Computed values

Within r2SCAN meta-GGA, La2CoAu in Amm2 is found to have a formation energy of -0.3 eV/atom.
Within r²SCAN+rVV10, Y6Ge2Te3S in C2/m is found to have a volume of 26 Å³/atom.
Within r²SCAN+rVV10, La2AgSnSe5 in Cmc21 is found to have a theoretical band gap of 0.0 eV.
NaYCr2O8 in I-4m2 was studied in r2SCAN meta-GGA, where its mean electron effective mass equals 1.30 m_e.